Calculated properties

## rhombohedral Ge3Si3N8 (space group R3), C on the N site (CN) (next to 3 Si), on 1 of 16 sublattice sites
HSE06@PBE results
computed width of the largest electronic gap close to E_F: 2.201 eV
computed HOMO-LUMO gap: 2.201 eV
total spin magnetic moment of the cell: 1 μ_B
maximum spin magnetic moment on a single atom: 0.220 μ_B